GaAl$_{2}$PAs$_{2}$ [Cm], -2.25% isotropic strain within the (001) plane / DFT (r2SCAN) / calculated minimum direct band gap: 1.865 eV
SrCaVO$_{4}$ [I4mm], strained +3% in shear between [110] and [001] / CHGNet 0.3.0 (machine-learned potential) / total energy per atom referenced to zero strain: 1.479 meV/atom / shear stress: 1.259 GPa
lanthanum scandium oxide [P3m1] / MACE-MPA-0 (machine-learned potential) (remark: doubtful: the cell is unstable against strain in DFT) / elastic stiffness c11: 152.1 GPa / elastic stiffness c12: 132.8 GPa / elastic stiffness c13: 62.02 GPa / elastic stiffness c33: 117.5 GPa / elastic stiffness c44: 45.17 GPa
WSiC$_{2}$ [P6$_{3}$mc], -3.6% isotropic strain within the (10-10) plane / r2SCAN+rVV10 / calculated band gap: 0.00 eV